formula	system	method	remark	result
free pair of neutral phosphorus and lanthanum atoms	most stable electronic state found, E = 0 for the dissociated atoms	scalar-relativistic MP2	not checked against measurements	interaction energy ΔE_int at 1.1 Å 108.3 eV; interaction energy ΔE_int at 1.2 Å 73.21 eV; interaction energy ΔE_int at 1.3 Å 48.60 eV; interaction energy ΔE_int at 1.4 Å 31.28 eV; interaction energy ΔE_int at 1.5 Å 19.44 eV; interaction energy ΔE_int at 1.8 Å 2.197 eV
an isolated pair of neutral Rb and Rh atoms	lowest electronic state found, relative to the separate atoms	scalar-relativistic CCSD(T)	not checked against measurements	interaction energy ΔE_int at 1 Å 187.9 eV; interaction energy ΔE_int at 1.1 Å 115.9 eV; interaction energy ΔE_int at 1.2 Å 72.36 eV; interaction energy ΔE_int at 1.3 Å 45.27 eV; interaction energy ΔE_int at 1.4 Å 28.05 eV; interaction energy ΔE_int at 1.5 Å 16.98 eV
free pair of neutral aluminum and zirconium atoms	most stable electronic state found, E = 0 for the dissociated atoms	scalar-relativistic Hartree-Fock	not checked against measurements	interaction energy ΔE_int at 0.2 Å 9737.4 eV; interaction energy ΔE_int at 0.25 Å 6006.5 eV; interaction energy ΔE_int at 0.3 Å 3912.9 eV; interaction energy ΔE_int at 0.35 Å 2688.2 eV; interaction energy ΔE_int at 0.4 Å 1933.7 eV; interaction energy ΔE_int at 0.45 Å 1431.1 eV
free pair of neutral vanadium and lanthanum atoms	most stable electronic state found, E = 0 for the dissociated atoms	scalar-relativistic Hartree-Fock	not checked against measurements	interaction energy ΔE_int at 0.7 Å 638.3 eV; interaction energy ΔE_int at 0.8 Å 403.1 eV; interaction energy ΔE_int at 0.9 Å 259.6 eV; interaction energy ΔE_int at 1 Å 164.3 eV; interaction energy ΔE_int at 1.1 Å 107.3 eV; interaction energy ΔE_int at 1.2 Å 71.62 eV
free pair of neutral helium and arsenic atoms	most stable electronic state found, E = 0 for the dissociated atoms	scalar-relativistic ωB97M-V	not checked against measurements	interaction energy ΔE_int at 0.7 Å 56.83 eV; interaction energy ΔE_int at 0.8 Å 34.39 eV; interaction energy ΔE_int at 0.9 Å 21.19 eV; interaction energy ΔE_int at 1 Å 13.39 eV; interaction energy ΔE_int at 1.1 Å 8.759 eV; interaction energy ΔE_int at 1.2 Å 5.983 eV
an isolated pair of neutral Mo and In atoms	lowest electronic state found, relative to the separate atoms	scalar-relativistic LDA	not checked against measurements	interaction energy ΔE_int at 2.4 Å -1.255 eV; interaction energy ΔE_int at 2.6 Å -1.719 eV
free pair of neutral nitrogen and sulfur atoms	most stable electronic state found, E = 0 for the dissociated atoms	scalar-relativistic LDA	not checked against measurements	interaction energy ΔE_int at 0.35 Å 780.5 eV; interaction energy ΔE_int at 0.4 Å 552.9 eV; interaction energy ΔE_int at 0.45 Å 404.0 eV; interaction energy ΔE_int at 0.5 Å 304.0 eV; interaction energy ΔE_int at 0.6 Å 185.4 eV; interaction energy ΔE_int at 0.7 Å 115.2 eV
free pair of neutral argon and rhenium atoms	most stable electronic state found, E = 0 for the dissociated atoms	scalar-relativistic r2SCAN	not checked against measurements; lacks spin-orbit coupling, which matters here	interaction energy ΔE_int at 2.8 Å 0.326 eV; interaction energy ΔE_int at 3 Å 0.194 eV; interaction energy ΔE_int at 3.25 Å 0.099 eV; interaction energy ΔE_int at 3.5 Å 0.046 eV
an isolated pair of neutral Li and Al atoms	lowest electronic state found, relative to the separate atoms	scalar-relativistic MP2	not checked against measurements	interaction energy ΔE_int at 0.6 Å 88.90 eV; interaction energy ΔE_int at 0.7 Å 54.21 eV; interaction energy ΔE_int at 0.8 Å 34.52 eV; interaction energy ΔE_int at 0.9 Å 23.06 eV; interaction energy ΔE_int at 1 Å 16.13 eV; interaction energy ΔE_int at 1.1 Å 11.71 eV
free pair of neutral rubidium and strontium atoms	most stable electronic state found, E = 0 for the dissociated atoms	scalar-relativistic ωB97M-V	not checked against measurements	interaction energy ΔE_int at 0.7 Å 707.9 eV; interaction energy ΔE_int at 0.8 Å 449.8 eV; interaction energy ΔE_int at 0.9 Å 299.7 eV; interaction energy ΔE_int at 1 Å 204.8 eV; interaction energy ΔE_int at 1.1 Å 142.9 eV; interaction energy ΔE_int at 1.2 Å 101.2 eV
free pair of neutral neon and antimony atoms	most stable electronic state found, E = 0 for the dissociated atoms	scalar-relativistic CCSD(T)	not checked against measurements	interaction energy ΔE_int at 1.8 Å 4.131 eV; interaction energy ΔE_int at 2 Å 2.584 eV; interaction energy ΔE_int at 2.2 Å 1.459 eV; interaction energy ΔE_int at 2.4 Å 0.813 eV; interaction energy ΔE_int at 2.6 Å 0.444 eV; interaction energy ΔE_int at 2.8 Å 0.237 eV
an isolated pair of neutral As and Pd atoms	lowest electronic state found, relative to the separate atoms	scalar-relativistic CCSD(T)	not checked against measurements	interaction energy ΔE_int at 0.45 Å 3166.5 eV; interaction energy ΔE_int at 0.5 Å 2249.9 eV; interaction energy ΔE_int at 0.6 Å 1205.6 eV; interaction energy ΔE_int at 0.7 Å 704.9 eV; interaction energy ΔE_int at 0.8 Å 434.2 eV; interaction energy ΔE_int at 0.9 Å 272.8 eV
free pair of neutral fluorine and bromine atoms	most stable electronic state found, E = 0 for the dissociated atoms	scalar-relativistic PBE0	not checked against measurements	interaction energy ΔE_int at 0.45 Å 877.7 eV; interaction energy ΔE_int at 0.5 Å 649.5 eV; interaction energy ΔE_int at 0.6 Å 377.0 eV; interaction energy ΔE_int at 0.7 Å 223.1 eV; interaction energy ΔE_int at 0.8 Å 129.0 eV; interaction energy ΔE_int at 0.9 Å 73.12 eV
free pair of neutral zinc and krypton atoms	most stable electronic state found, E = 0 for the dissociated atoms	scalar-relativistic MP2	not checked against measurements	interaction energy ΔE_int at 0.35 Å 4743.2 eV; interaction energy ΔE_int at 0.4 Å 3301.1 eV; interaction energy ΔE_int at 0.45 Å 2374.4 eV; interaction energy ΔE_int at 0.5 Å 1730.9 eV; interaction energy ΔE_int at 0.6 Å 980.3 eV; interaction energy ΔE_int at 0.7 Å 558.6 eV
free pair of neutral magnesium and chlorine atoms	most stable electronic state found, E = 0 for the dissociated atoms	scalar-relativistic PBE0	not checked against measurements	interaction energy ΔE_int at 0.4 Å 995.2 eV; interaction energy ΔE_int at 0.45 Å 754.0 eV; interaction energy ΔE_int at 0.5 Å 557.8 eV; interaction energy ΔE_int at 0.6 Å 314.5 eV; interaction energy ΔE_int at 0.7 Å 189.1 eV; interaction energy ΔE_int at 0.8 Å 120.7 eV
an isolated pair of neutral Mo atoms	lowest electronic state found, relative to the separate atoms	scalar-relativistic PBE0	not checked against measurements	interaction energy ΔE_int at 0.7 Å 859.9 eV; interaction energy ΔE_int at 0.8 Å 514.4 eV; interaction energy ΔE_int at 0.9 Å 302.2 eV; interaction energy ΔE_int at 1 Å 177.2 eV; interaction energy ΔE_int at 1.1 Å 103.8 eV; interaction energy ΔE_int at 1.2 Å 59.98 eV